Simulation summary

| compound | space group | system | functional | remark | result |
|---|---|---|---|---|---|
| wurtzite AlN | P63mc | C on N's site next to S on N's site, charge +1, spin 1/2, about Cs symmetry, nucleus: Al with 3 N at 1.85 to 1.86 Å and 1 S at 2.21 Å, 3.15 Å from the atom with the most spin | DD-PBE0 on HSE06 geometries | - | ²⁷Al C_Q 12.5 MHz; local spin population from Voronoi analysis 0.001 electrons |
| sapphire (aluminium oxide) | - | C_Al–Si_Al complex, charge +1, spin 1/2, about C3 symmetry, nucleus: Al with 6 O at 1.88 to 1.96 Å, 2.76 Å from the atom with the most spin | r2SCAN on HSE06 geometries | - | ²⁷Al C_Q 1.71 MHz; local spin population from Voronoi analysis 0.009 electrons |
| hafnium zirconate | Pc | Al_Zr–Al_Zr complex, polar orthorhombic phase, Hf and Zr in alternate (001) planes, charge -1, spin 1/2, about C1 symmetry, nucleus: Al with 6 O at 1.87 to 2.04 Å, part of the defect, 1.87 Å from the atom with the most spin | HSE06 | this charge is never the stable one | ²⁷Al C_Q -5.44 MHz; asymmetry parameter of the electric-field-gradient (EFG) tensor 0.66; local spin population from Voronoi analysis -0.009 electrons; PAW-sphere s spin population of the atom -0.003 electrons; atomic p spin population ρ_p (PAW sphere) -0.005 electrons; d-orbital spin population in the atom's PAW sphere -0.001 electrons |
| beta-trisilicon tetranitride | P6_3/m | Al_Si–B_Si complex, charge -1, spin 1/2, about Cs symmetry, nucleus: Al with 4 N at 1.82 to 1.90 Å, part of the defect, 1.9 Å from the atom with the most spin | DD-PBE0 on HSE06 geometries | - | ²⁷Al C_Q -5.38 MHz; local spin population from Voronoi analysis 0.000 electrons |
| alpha-quartz germanium oxide | - | Al_Ge center, charge +1, spin 1, about C2 symmetry, nucleus: Al with 4 O at 1.68 to 1.84 Å, part of the defect, 1.84 Å from the atom with the most spin | PBEsol on HSE06 geometries | - | ²⁷Al C_Q -15.5 MHz; local spin population from Voronoi analysis -0.015 electrons |
| monoclinic gallia | - | Al_Ga–Li_Ga complex, charge -1, spin 1/2, on the Ga site with 4 O at a mean 1.84 Å and the Ga site with 6 O at a mean 2.00 Å, about C1 symmetry, nucleus: Al with 6 O at 1.78 to 2.05 Å, part of the defect, 4.31 Å from the atom with the most spin | DD-PBE0 on HSE06 geometries | - | ²⁷Al C_Q -7.86 MHz; local spin population from Voronoi analysis 0.000 electrons |
| monoclinic HfO2 | P21/c | Al on Hf's site next to In on Hf's site, charge -1, spin 1/2, about C1 symmetry, nucleus: Al with 6 O at 1.84 to 2.18 Å, part of the defect, 1.87 Å from the atom with the most spin | PBEsol on HSE06 geometries | this charge is never the stable one | ²⁷Al C_Q -4.54 MHz; local spin population from Voronoi analysis -0.004 electrons |